Calculated properties

| crystal | symmetry | method | result | experiment |
|---|---|---|---|---|
| V2O3F | C2 | r²SCAN+U | energy above the hull (EAH) 2 meV/atom; crystal density 4.45 g/cc | V2O3F (rutile, P42/mnm): density 4.57 g/cm³ (X-ray density, X-ray cell) |
| C14H8Br2S2 | C2/c | DFT-HSE06 | calculated band-gap energy 3.7 eV | - |
| Ti5Zn6In | Immm | DFT-r2SCAN | intraband plasma frequency 2.61 eV; root mean square (RMS) electron velocity on the Fermi surface 3.22 ×10⁵ m/s; resistivity–mean free path product (ρλ) 25.7 ×10⁻¹⁶ Ω m²; plasma frequency along the direction where it is lowest 1.56 eV; Drude plasma energy (maximum over directions) 3.86 eV; resistivity–mean free path product along the best axis 12.5 ×10⁻¹⁶ Ω m² | - |
| Nb3W2Mo | Imma | DFT-r2SCAN | V/N 17 Å³/atom | - |
| LaTa2Ru3 | P4/mmm | DFT-r2SCAN | absorptive part ε_2 of the interband dielectric function averaged from 800 to 2500 nm 28 | - |
| LiTlNpSe3 | Cmcm | r²SCAN+rVV10 | electron band mass 3.20 mₑ | - |
| Mg3RuAg2In3 | P-62m | DFT-r2SCAN | C11 130 GPa; C12 70.2 GPa; C13 54.2 GPa; C33 95.4 GPa; C44 34.2 GPa | - |
| BaSrPtAl | R3m | r²SCAN+rVV10 | width of the hyperbolic region 0.00 eV; absorptive part ε_2 of the interband dielectric function averaged from 800 to 2500 nm 31 | - |